{"compound": "La2MnSb4", "space_group": "P-4m2, #115", "system": "neutral La_i, vs. pure elements, 28 atoms/cell", "method": "PET-OMat-S (machine-learned potential)", "energy of formation [eV]": 0.48}